With r²SCAN, we obtain for ScTiB₄ [#47] (spin-orbit: if heavy) a lowest principal value of ρe-ph at 300 K from r2SCAN with any correction for spin-orbit interaction of 7.90 μΩ-cm, a ρ_max/ρ_min over directions (r2SCAN, SOC-corrected where applicable) of 1.32, a phonon-limited resistivity at 77 K from the Ziman formula (r2SCAN, including any spin-orbit correction) of 0.24 μΩ-cm, a temperature coefficient of the phonon-limited resistivity at 300 K (r2SCAN, with any spin-orbit correction) of 0.546 % per K, a τ_Drude (300 K, r2SCAN, SOC-corrected where applicable) of 23.9 fs and a ħω_p (r2SCAN, incl. any SOC correction) of 4.84 eV.

Calculations on Mg₂Zr₃H₁₀ [#166] (spin-orbit: if heavy) with r²SCAN yield a lowest principal value of ρe-ph at 300 K from r2SCAN with any correction for spin-orbit interaction of 13.63 μΩ-cm, a ρ_max/ρ_min over directions (r2SCAN, SOC-corrected where applicable) of 717.12, a phonon-limited resistivity at 77 K from the Ziman formula (r2SCAN, including any spin-orbit correction) of 2.68 μΩ-cm, a temperature coefficient of the phonon-limited resistivity at 300 K (r2SCAN, with any spin-orbit correction) of 0.411 % per K, a τ_Drude (300 K, r2SCAN, SOC-corrected where applicable) of 23.4 fs and a ħω_p (r2SCAN, incl. any SOC correction) of 3.20 eV.

Calculations on ScTiN₂ [#166] (spin-orbit: if heavy) with r²SCAN yield a lowest principal value of ρe-ph at 300 K from r2SCAN with any correction for spin-orbit interaction of 14.39 μΩ-cm, a ρ_max/ρ_min over directions (r2SCAN, SOC-corrected where applicable) of 1.06, a phonon-limited resistivity at 77 K from the Ziman formula (r2SCAN, including any spin-orbit correction) of 0.72 μΩ-cm, a relative temperature coefficient of the electron-phonon resistivity, d(ln ρ)/dT, at 300 K of 0.490 % per K, a τ_Drude (300 K, r2SCAN, SOC-corrected where applicable) of 9.9 fs and a ħω_p (r2SCAN, incl. any SOC correction) of 5.74 eV.

With r²SCAN, we obtain for VN [#194] (spin-orbit: if heavy) a lowest principal value of ρe-ph at 300 K from r2SCAN with any correction for spin-orbit interaction of 18.98 μΩ-cm, a ρ_max/ρ_min over directions (r2SCAN, SOC-corrected where applicable) of 1.06, a phonon-limited resistivity at 77 K from the Ziman formula (r2SCAN, including any spin-orbit correction) of 0.84 μΩ-cm, a relative temperature coefficient of the electron-phonon resistivity, d(ln ρ)/dT, at 300 K of 0.491 % per K, a τ_Drude (300 K, r2SCAN, SOC-corrected where applicable) of 28.0 fs and a ħω_p (r2SCAN, incl. any SOC correction) of 2.98 eV.

Calculations on K3Tc4O12 [Im-3m] (spin-orbit: if heavy) with r²SCAN yield a lowest principal value of ρe-ph at 300 K from r2SCAN with any correction for spin-orbit interaction of 7.16 μΩ-cm, a ρ_max/ρ_min over directions (r2SCAN, SOC-corrected where applicable) of 1.00, a phonon-limited resistivity at 77 K from the Ziman formula (r2SCAN, including any spin-orbit correction) of 0.29 μΩ-cm, a temperature coefficient of the phonon-limited resistivity at 300 K (r2SCAN, with any spin-orbit correction) of 0.537 % per K, a τ_Drude (300 K, r2SCAN, SOC-corrected where applicable) of 23.2 fs and a ħω_p (r2SCAN, incl. any SOC correction) of 5.42 eV.

With r²SCAN, we obtain for YMg₅Pd [#63] (spin-orbit: if heavy) a lowest principal value of ρe-ph at 300 K from r2SCAN with any correction for spin-orbit interaction of 8.99 μΩ-cm, a ρ_max/ρ_min over directions (r2SCAN, SOC-corrected where applicable) of 2.72, a phonon-limited resistivity at 77 K from the Ziman formula (r2SCAN, including any spin-orbit correction) of 2.51 μΩ-cm, a temperature coefficient of the phonon-limited resistivity at 300 K (r2SCAN, with any spin-orbit correction) of 0.361 % per K, an electron momentum relaxation time at 300 K (Drude model) of 18.3 fs and an intraband plasma energy at the r2SCAN level of 4.19 eV.

With r²SCAN, we obtain for MgCoB₄ [#65] (spin-orbit: if heavy) a lowest principal value of ρe-ph at 300 K from r2SCAN with any correction for spin-orbit interaction of 13.58 μΩ-cm, a ρ_max/ρ_min over directions (r2SCAN, SOC-corrected where applicable) of 2.21, a phonon-limited resistivity at 77 K from the Ziman formula (r2SCAN, including any spin-orbit correction) of 0.59 μΩ-cm, a temperature coefficient of the phonon-limited resistivity at 300 K (r2SCAN, with any spin-orbit correction) of 0.554 % per K, a τ_Drude (300 K, r2SCAN, SOC-corrected where applicable) of 33.7 fs and a ħω_p (r2SCAN, incl. any SOC correction) of 2.64 eV.

With r²SCAN, we obtain for MgSc₂ZrN₄ [#123] (spin-orbit: if heavy) a lowest principal value of ρe-ph at 300 K from r2SCAN with any correction for spin-orbit interaction of 86.44 μΩ-cm, a ρ_max/ρ_min over directions (r2SCAN, SOC-corrected where applicable) of 7.16, a phonon-limited resistivity at 77 K from the Ziman formula (r2SCAN, including any spin-orbit correction) of 6.43 μΩ-cm, a relative temperature coefficient of the electron-phonon resistivity, d(ln ρ)/dT, at 300 K of 0.498 % per K, a τ_Drude (300 K, r2SCAN, SOC-corrected where applicable) of 14.3 fs and a ħω_p (r2SCAN, incl. any SOC correction) of 1.68 eV.

With r²SCAN, we obtain for Sc₂ZrN₂ [#71] a lowest principal value of ρe-ph at 300 K from r2SCAN with any correction for spin-orbit interaction of 19.58 μΩ-cm.

With r²SCAN, we obtain for NiCuGaAl [#216] (spin-orbit: if heavy) a lowest principal value of ρe-ph at 300 K from r2SCAN with any correction for spin-orbit interaction of 6.82 μΩ-cm, a ρ_max/ρ_min over directions (r2SCAN, SOC-corrected where applicable) of 1.00, a phonon-limited electrical resistivity at 77 K from the Ziman formula of 1.17 μΩ-cm, a temperature coefficient of the phonon-limited resistivity at 300 K (r2SCAN, with any spin-orbit correction) of 0.359 % per K, a τ_Drude (300 K, r2SCAN, SOC-corrected where applicable) of 12.8 fs and a ħω_p (r2SCAN, incl. any SOC correction) of 7.48 eV.

With r²SCAN, we obtain for Ti5VBe2B10 [Amm2] (spin-orbit: if heavy) a lowest principal value of ρe-ph at 300 K from r2SCAN with any correction for spin-orbit interaction of 9.80 μΩ-cm, a ρ_max/ρ_min over directions (r2SCAN, SOC-corrected where applicable) of 1.38, a phonon-limited resistivity at 77 K from the Ziman formula (r2SCAN, including any spin-orbit correction) of 0.37 μΩ-cm, a relative temperature coefficient of the electron-phonon resistivity, d(ln ρ)/dT, at 300 K of 0.521 % per K, a τ_Drude (300 K, r2SCAN, SOC-corrected where applicable) of 36.7 fs and a ħω_p (r2SCAN, incl. any SOC correction) of 3.48 eV.

With r²SCAN, we obtain for ScGa2 [Imma] (spin-orbit: if heavy) a lowest principal value of ρe-ph at 300 K from r2SCAN with any correction for spin-orbit interaction of 21.11 μΩ-cm, a ρ_max/ρ_min over directions (r2SCAN, SOC-corrected where applicable) of 1.45, a phonon-limited electrical resistivity at 77 K from the Ziman formula of 3.88 μΩ-cm, a temperature coefficient of the phonon-limited resistivity at 300 K (r2SCAN, with any spin-orbit correction) of 0.365 % per K, a τ_Drude (300 K, r2SCAN, SOC-corrected where applicable) of 9.8 fs and a ħω_p (r2SCAN, incl. any SOC correction) of 4.36 eV.